Calculated properties

diamond cubic silicon, boron–sulfur defect pair (BSi–SSi), net spin 0 μB at charge +1 and 1 μB at charge 0 by HISS (remark: such values missed their lab check) => vertical emission energy for radiative electron capture at charge state +1 0.25 eV, vertical photoionisation energy for electron release from charge state 0 0.38 eV, E_em^vert (h⁺ capture, initial q = 0) 1.04 eV, vertical optical ionization energy, hole to the valence band, initial charge state +1 1.17 eV
monoclinic HfO2 (P21/c), F on O's site next to Lu on Hf's site, on the O site with 3 Hf neighbours at a mean 2.08 Å, net spin 0 μB at charge 0 and 1 μB at charge -1 by HISS (remark: depends on the cell's size; the host also self-traps holes; such values missed their lab check) => E_em^vert (h⁺ capture, initial q = -1) 5.26 eV
monoclinic gallia, substitutional rhenium on the gallium site (ReGa), on the Ga site with 6 O neighbours at a mean 2.00 Å, net spin 2 μB at charge +2 and 3 μB at charge +1 by DFT-HSE06 (remark: such energies were too low in their lab check) => vertical emission energy for radiative electron capture at charge state +2 1.40 eV, vertical photoionisation energy for electron release from charge state +1 3.39 eV
HZO (HfZrO4) (Pc, monoclinic), vacancy–vacancy defect pair (VO–VZr), on the O site with 1 Hf + 2 Zr neighbours at a mean 2.11 Å, net spin 1 μB at charge +1 and 0 μB at charge 0, in a metastable form at charge +1 by HISS (remark: the host also self-traps holes; such values missed their lab check) => E_em^vert (h⁺ capture, initial q = 0) 0.06 eV, vertical optical ionization energy, hole to the valence band, initial charge state +1 3.03 eV
alpha-aluminium oxide, substitutional molybdenum on the aluminum site (MoAl), net spin 0 μB at charge -3 and 1 μB at charge -4, in a metastable form at charge -3 by DFT-r2SCAN (remark: a lower electronic state was found; an unsure charge correction; such energies were too low in their lab check) => vertical emission energy for radiative electron capture at charge state -3 0.47 eV, vertical photoionisation energy for electron release from charge state -4 2.57 eV, E_em^vert (h⁺ capture, initial q = -4) 4.59 eV, vertical optical ionization energy, hole to the valence band, initial charge state -3 6.69 eV
wurtzite AlN (P63mc), Cr on Al's site, net spin 3 μB at charge 0 and 4 μB at charge -1 by HISS (remark: such values missed their lab check) => vertical emission energy for radiative electron capture at charge state 0 1.85 eV, vertical photoionisation energy for electron release from charge state -1 3.67 eV, E_em^vert (h⁺ capture, initial q = -1) 2.95 eV, vertical optical ionization energy, hole to the valence band, initial charge state 0 4.77 eV
c-indium sesquioxide, zinc–hydrogen defect pair (Zn_In–H_i), on the In site with 6 O neighbours at a mean 2.19 Å, net spin 1 μB at charge +1 and 0 μB at charge 0, in a metastable form at charge +1 by DD-r2SCAN (remark: such values missed their lab check) => vertical emission energy for radiative electron capture at charge state +1 1.29 eV, vertical photoionisation energy for electron release from charge state 0 3.41 eV